Calculated properties

Al(CH₃)Cl₂ on Mo(321)
functional: rev-vdW-DF2
remark: some starts fell apart, so it may be short-lived
nearest-neighbour Al_ads–Mo_surf distance: 2.64 Å
nearest-neighbour Cl_ads–Mo_surf distance: 2.58 Å
Al–C bond length in the adsorbate: 2.00 Å
maximum C–H bond distance in the adsorbate: 1.12 Å
maximum Al–Cl bond distance in the adsorbate: 2.46 Å

AlMe3 adsorbed on bare β-Mo2N(001), non-dissociative adsorption, θ = 0.69 nm⁻²
functional: rev-vdW-DF2
remark: the surface is metastable, as it has a lower form
shortest interfacial Al-Mo bond, adsorbate Al to substrate Mo: 2.59 Å